DFT results

- Ag$_{2}$Cu$_{2}$TeO$_{6}$ (C2/m): DFT (r2SCAN) maximum phonon frequency 654 cm^-1, ⟨ω$_{ph}$⟩ 318 cm^-1, Debye characteristic temperature from the first moment of the phonon spectrum 610 K, width of the largest phonon bandgap 10 cm^-1, energy of zero-point lattice vibrations 59.2 meV atom⁻¹, c$_{V}$(298 K) 0.384 J/(g K)